crystal	space group	system	method	remark	result
Cd₅S₄Se	I4/m, tetragonal	-	r²SCAN	-	50th-percentile optical transition energy 4.864 eV
CsCaSbCl₆	P312, trigonal	(0001) biaxial strain, ε∥ = +1%, ε⊥ = 0	MGGAC	-	50th-percentile optical transition energy 8.842 eV
Bi₂LaAlO₆	R3, rhombohedral	-	r2SCAN+rVV10	-	50th-percentile optical transition energy 6.567 eV
SiGe	P-4m2, tetragonal	+0.5% isotropic strain within the (100) plane	r²SCAN	-	50th-percentile optical transition energy 3.946 eV; ΔE vs. the undeformed cell 0.560 meV per atom; mean in-plane stress (negative in compression) 0.965 GPa
MgZn₅SiO₈	Immm, orthorhombic	in the Zn₅CdSiO₈ lattice	GGA-PBEsol	-	50th-percentile optical transition energy 8.142 eV
titanite-type CaGe2O5	C2/c	at 16 GPa	Hartree-Fock	-	50th-percentile optical transition energy 23.16 eV
CsKCa₂As₂	P4mm, tetragonal	-	TPSS	-	50th-percentile optical transition energy 3.802 eV
La₄GeZrO₁₀	Amm2, orthorhombic	in the La₄HfZrO₁₀ lattice	GGA-PBEsol	-	50th-percentile optical transition energy 7.917 eV
Ag₆Si₂O₇	P2/c, monoclinic	-	r2SCAN0	doubtful: the cell may not be fully relaxed	50th-percentile optical transition energy 8.683 eV
In₂AlP₂As	P3m1, trigonal	-	BEEF-vdW	-	50th-percentile optical transition energy 3.907 eV
K₆OSe₂	P-3m1, trigonal	shear strain of +3% between the [1-100] and [0001] directions	GGA-PBEsol	-	50th-percentile optical transition energy 5.378 eV; ΔE vs. the undeformed cell 0.997 meV per atom; shearing stress 0.376 GPa
antifluorite Mg2Ge	Fm-3m	-	SCAN	-	50th-percentile optical transition energy 3.153 eV